{"formula": "amorphous Si68Y24Sr8 oxide", "xc": "r2SCAN+rVV10", "remark": "a learned potential made the glass; this method failed its lab check; its conductivities tend to be low", "thermal conductivity at 600 K from Allen-Feldman theory [W/(m K)]": 0.866}
{"formula": "amorphous (ZnO)₀.₇₂₆(In₂O₃)₀.₂₇₄", "xc": "r2SCAN+rVV10", "remark": "a learned potential made the glass; this method failed its lab check; its conductivities tend to be low", "thermal conductivity at 600 K from Allen-Feldman theory [W/(m K)]": 0.869}
{"formula": "amorphous Si₇₈H₁₆N₆ (2.285 g/cc)", "xc": "r2SCAN+rVV10", "remark": "a learned potential made the glass; this method failed its lab check; its conductivities tend to be low", "thermal conductivity at 100 K from Allen-Feldman theory [W/(m K)]": 0.394, "thermal conductivity at 150 K from Allen-Feldman theory [W/(m K)]": 0.516, "thermal conductivity at 200 K from Allen-Feldman theory [W/(m K)]": 0.588, "thermal conductivity at 250 K from Allen-Feldman theory [W/(m K)]": 0.632, "thermal conductivity at 400 K from Allen-Feldman theory [W/(m K)]": 0.690, "thermal conductivity at 500 K from Allen-Feldman theory [W/(m K)]": 0.706}
{"formula": "amorphous Hf₀.₆₂Y₀.₂Mg₀.₁₈O₁.₀₄₇N₀.₄₄₉", "xc": "r2SCAN+rVV10", "remark": "a learned potential made the glass; this method failed its lab check; its conductivities tend to be low", "thermal conductivity at 100 K from Allen-Feldman theory [W/(m K)]": 0.392, "thermal conductivity at 150 K from Allen-Feldman theory [W/(m K)]": 0.539, "thermal conductivity at 200 K from Allen-Feldman theory [W/(m K)]": 0.649, "thermal conductivity at 250 K from Allen-Feldman theory [W/(m K)]": 0.728, "thermal conductivity at 400 K from Allen-Feldman theory [W/(m K)]": 0.854, "thermal conductivity at 500 K from Allen-Feldman theory [W/(m K)]": 0.892}
{"formula": "amorphous (SiO₂)₀.₆₆₃(Al₂O₃)₀.₂₀₅(MgO)₀.₁₃₃", "xc": "r2SCAN+rVV10", "remark": "a learned potential made the glass; this method failed its lab check; its conductivities tend to be low", "thermal conductivity at 100 K from Allen-Feldman theory [W/(m K)]": 0.460, "thermal conductivity at 150 K from Allen-Feldman theory [W/(m K)]": 0.664, "thermal conductivity at 200 K from Allen-Feldman theory [W/(m K)]": 0.808, "thermal conductivity at 250 K from Allen-Feldman theory [W/(m K)]": 0.912, "thermal conductivity at 400 K from Allen-Feldman theory [W/(m K)]": 1.09, "thermal conductivity at 500 K from Allen-Feldman theory [W/(m K)]": 1.15}
{"formula": "amorphous Si₇₀N₂₂H₈ (2.144 g/cc)", "xc": "r2SCAN+rVV10", "remark": "a learned potential made the glass; this method failed its lab check; its conductivities tend to be low", "thermal conductivity at 100 K from Allen-Feldman theory [W/(m K)]": 0.358, "thermal conductivity at 150 K from Allen-Feldman theory [W/(m K)]": 0.487, "thermal conductivity at 200 K from Allen-Feldman theory [W/(m K)]": 0.564, "thermal conductivity at 250 K from Allen-Feldman theory [W/(m K)]": 0.611, "thermal conductivity at 400 K from Allen-Feldman theory [W/(m K)]": 0.676, "thermal conductivity at 500 K from Allen-Feldman theory [W/(m K)]": 0.694}
{"formula": "amorphous Ge₁₅Te₅₀Se₃₅ (at.%)", "xc": "r2SCAN+rVV10", "remark": "a learned potential made the glass; this method failed its lab check; its conductivities tend to be low", "thermal conductivity at 600 K from Allen-Feldman theory [W/(m K)]": 0.121}
{"formula": "amorphous Al49Si28Hf23 oxide", "xc": "r2SCAN+rVV10", "remark": "a learned potential made the glass; this method failed its lab check; its conductivities tend to be low", "thermal conductivity at 600 K from Allen-Feldman theory [W/(m K)]": 1.07}
{"formula": "amorphous (SiO₂)₀.₈₅₇(K₂O)₀.₁₄₃", "xc": "r2SCAN+rVV10", "remark": "a learned potential made the glass; the cells have voids; this method failed its lab check; its conductivities tend to be low", "thermal conductivity at 600 K from Allen-Feldman theory [W/(m K)]": 0.780}
{"formula": "amorphous Pb50Bi30Ba20 oxide", "xc": "r2SCAN+rVV10", "remark": "a learned potential made the glass; this method failed its lab check; its conductivities tend to be low", "thermal conductivity at 100 K from Allen-Feldman theory [W/(m K)]": 0.205, "thermal conductivity at 150 K from Allen-Feldman theory [W/(m K)]": 0.253, "thermal conductivity at 200 K from Allen-Feldman theory [W/(m K)]": 0.288, "thermal conductivity at 250 K from Allen-Feldman theory [W/(m K)]": 0.311, "thermal conductivity at 400 K from Allen-Feldman theory [W/(m K)]": 0.346, "thermal conductivity at 500 K from Allen-Feldman theory [W/(m K)]": 0.356}
{"formula": "46Ta2O5-54TiO2 glass (mol%)", "xc": "r2SCAN+rVV10", "remark": "a learned potential made the glass; this method failed its lab check; its conductivities tend to be low", "thermal conductivity at 100 K from Allen-Feldman theory [W/(m K)]": 0.375, "thermal conductivity at 150 K from Allen-Feldman theory [W/(m K)]": 0.514, "thermal conductivity at 200 K from Allen-Feldman theory [W/(m K)]": 0.616, "thermal conductivity at 250 K from Allen-Feldman theory [W/(m K)]": 0.692, "thermal conductivity at 400 K from Allen-Feldman theory [W/(m K)]": 0.822, "thermal conductivity at 500 K from Allen-Feldman theory [W/(m K)]": 0.865}
{"formula": "amorphous Si23Ge14Se63", "xc": "r2SCAN+rVV10", "remark": "a learned potential made the glass; this method failed its lab check; its conductivities tend to be low", "thermal conductivity at 100 K from Allen-Feldman theory [W/(m K)]": 0.133, "thermal conductivity at 150 K from Allen-Feldman theory [W/(m K)]": 0.144, "thermal conductivity at 200 K from Allen-Feldman theory [W/(m K)]": 0.150, "thermal conductivity at 250 K from Allen-Feldman theory [W/(m K)]": 0.154, "thermal conductivity at 400 K from Allen-Feldman theory [W/(m K)]": 0.159, "thermal conductivity at 500 K from Allen-Feldman theory [W/(m K)]": 0.161}
{"formula": "amorphous (Al₂O₃)₀.₆₆₇(MgO)₀.₂₅(SiO₂)₀.₀₈₃", "xc": "r2SCAN+rVV10", "remark": "a learned potential made the glass; this method failed its lab check; its conductivities tend to be low", "thermal conductivity at 100 K from Allen-Feldman theory [W/(m K)]": 0.572, "thermal conductivity at 150 K from Allen-Feldman theory [W/(m K)]": 0.906, "thermal conductivity at 200 K from Allen-Feldman theory [W/(m K)]": 1.16, "thermal conductivity at 250 K from Allen-Feldman theory [W/(m K)]": 1.35, "thermal conductivity at 400 K from Allen-Feldman theory [W/(m K)]": 1.65, "thermal conductivity at 500 K from Allen-Feldman theory [W/(m K)]": 1.75}
{"formula": "amorphous (Y₂O₃)₀.₃₇(HfO₂)₀.₄₆₆(TiO₂)₀.₁₆₄", "xc": "r2SCAN+rVV10", "remark": "a learned potential made the glass; this method failed its lab check; its conductivities tend to be low", "thermal conductivity at 600 K from Allen-Feldman theory [W/(m K)]": 0.998}
{"formula": "amorphous (Al₂O₃)₀.₄₆₇(La₂O₃)₀.₂₈(Y₂O₃)₀.₁₂₁(TiO₂)₀.₁₃₁", "xc": "r2SCAN+rVV10", "remark": "a learned potential made the glass; this method failed its lab check; its conductivities tend to be low", "thermal conductivity at 100 K from Allen-Feldman theory [W/(m K)]": 0.406, "thermal conductivity at 150 K from Allen-Feldman theory [W/(m K)]": 0.574, "thermal conductivity at 200 K from Allen-Feldman theory [W/(m K)]": 0.696, "thermal conductivity at 250 K from Allen-Feldman theory [W/(m K)]": 0.783, "thermal conductivity at 400 K from Allen-Feldman theory [W/(m K)]": 0.925, "thermal conductivity at 500 K from Allen-Feldman theory [W/(m K)]": 0.969}
{"formula": "amorphous (ZnO)₀.₆(GeO₂)₀.₂(WO₃)₀.₂", "xc": "r2SCAN+rVV10", "remark": "a learned potential made the glass; this method failed its lab check; its conductivities tend to be low", "thermal conductivity at 600 K from Allen-Feldman theory [W/(m K)]": 0.710}
{"formula": "amorphous Sb₃₉Se₂₇S₃₄ (at.%)", "xc": "r2SCAN+rVV10", "remark": "a learned potential made the glass; this method failed its lab check; its conductivities tend to be low", "thermal conductivity at 100 K from Allen-Feldman theory [W/(m K)]": 0.156, "thermal conductivity at 150 K from Allen-Feldman theory [W/(m K)]": 0.170, "thermal conductivity at 200 K from Allen-Feldman theory [W/(m K)]": 0.176, "thermal conductivity at 250 K from Allen-Feldman theory [W/(m K)]": 0.179, "thermal conductivity at 400 K from Allen-Feldman theory [W/(m K)]": 0.183, "thermal conductivity at 500 K from Allen-Feldman theory [W/(m K)]": 0.184}
{"formula": "amorphous (TiO₂)₀.₉₀₇(Ta₂O₅)₀.₀₉₃", "xc": "r2SCAN+rVV10", "remark": "a learned potential made the glass; this method failed its lab check; its conductivities tend to be low", "thermal conductivity at 100 K from Allen-Feldman theory [W/(m K)]": 0.468, "thermal conductivity at 150 K from Allen-Feldman theory [W/(m K)]": 0.694, "thermal conductivity at 200 K from Allen-Feldman theory [W/(m K)]": 0.863, "thermal conductivity at 250 K from Allen-Feldman theory [W/(m K)]": 0.985, "thermal conductivity at 400 K from Allen-Feldman theory [W/(m K)]": 1.19, "thermal conductivity at 500 K from Allen-Feldman theory [W/(m K)]": 1.25}
{"formula": "amorphous (Ta₂O₅)₀.₅₂(Al₂O₃)₀.₄₈", "xc": "r2SCAN+rVV10", "remark": "a learned potential made the glass; this method failed its lab check; its conductivities tend to be low", "thermal conductivity at 600 K from Allen-Feldman theory [W/(m K)]": 0.933}
{"formula": "amorphous (ZrO₂)₀.₅₂₈(Ta₂O₅)₀.₂₂₇(HfO₂)₀.₁₆(SiO₂)₀.₀₈₆", "xc": "r2SCAN+rVV10", "remark": "a learned potential made the glass; this method failed its lab check; its conductivities tend to be low", "thermal conductivity at 100 K from Allen-Feldman theory [W/(m K)]": 0.397, "thermal conductivity at 150 K from Allen-Feldman theory [W/(m K)]": 0.550, "thermal conductivity at 200 K from Allen-Feldman theory [W/(m K)]": 0.663, "thermal conductivity at 250 K from Allen-Feldman theory [W/(m K)]": 0.745, "thermal conductivity at 400 K from Allen-Feldman theory [W/(m K)]": 0.882, "thermal conductivity at 500 K from Allen-Feldman theory [W/(m K)]": 0.926}
{"formula": "amorphous Zr58Al42 oxide", "xc": "r2SCAN+rVV10", "remark": "a learned potential made the glass; this method failed its lab check; its conductivities tend to be low", "thermal conductivity at 100 K from Allen-Feldman theory [W/(m K)]": 0.464, "thermal conductivity at 150 K from Allen-Feldman theory [W/(m K)]": 0.685, "thermal conductivity at 200 K from Allen-Feldman theory [W/(m K)]": 0.849, "thermal conductivity at 250 K from Allen-Feldman theory [W/(m K)]": 0.968, "thermal conductivity at 400 K from Allen-Feldman theory [W/(m K)]": 1.16, "thermal conductivity at 500 K from Allen-Feldman theory [W/(m K)]": 1.22}
{"formula": "amorphous In85Sn8Al7 oxide", "xc": "r2SCAN+rVV10", "remark": "a learned potential made the glass; this method failed its lab check; its conductivities tend to be low", "thermal conductivity at 600 K from Allen-Feldman theory [W/(m K)]": 0.901}
{"formula": "amorphous Si₈₁H₁₉ (2.291 g/cc)", "xc": "r2SCAN+rVV10", "remark": "a learned potential made the glass; this method failed its lab check; its conductivities tend to be low", "thermal conductivity at 600 K from Allen-Feldman theory [W/(m K)]": 0.690}
{"formula": "amorphous Ge26Se50Te24", "xc": "r2SCAN+rVV10", "remark": "a learned potential made the glass; this method failed its lab check; its conductivities tend to be low", "thermal conductivity at 100 K from Allen-Feldman theory [W/(m K)]": 0.121, "thermal conductivity at 150 K from Allen-Feldman theory [W/(m K)]": 0.128, "thermal conductivity at 200 K from Allen-Feldman theory [W/(m K)]": 0.131, "thermal conductivity at 250 K from Allen-Feldman theory [W/(m K)]": 0.132, "thermal conductivity at 400 K from Allen-Feldman theory [W/(m K)]": 0.134, "thermal conductivity at 500 K from Allen-Feldman theory [W/(m K)]": 0.134}